Computed values

| Compound | Symmetry | Method | VBM depth below vacuum [eV] |
|---|---|---|---|
| (110) Al<sub>8</sub>SiO<sub>14</sub> surface | Pmc2<sub>1</sub> | DFT-r2SCAN | 6.0 |